interstitial H near the interface of non-crystalline SiO2 on β-Ga2O3(-201), 1.5 Å into the amorphous SiO2 from interface 2, bonded to 1 O at charge +1, bonded to 1 Ga at charge -1 by HSE (remark: one site in one model) -> total spin moment in charge state +1 0.00 μ_B, shortest bond distance from the H atom, to a neighbouring O, charge state +1 0.965 Å, Q(H) from IAO analysis, charge state +1 0.43 e